Computed values

1. TaFe₂Ru₉Ga₂Al₄ in #12, transition: Néel: r2SCAN linear response θ_CW (linear response) -201 K